Simulation summary

Q: What does LDA give for KCr3O8 in C2/m, #12?
A: The magnetic moment is 0.25 μB per atom.